Crystal, Space group, Functional, Energy relative to the composition-weighted average of In₃AlP₄ and Ga₃AlP₄ in their I-42m forms [meV per atom]
InGa₂AlP₄, "C2, monoclinic", PBEsol, 9.749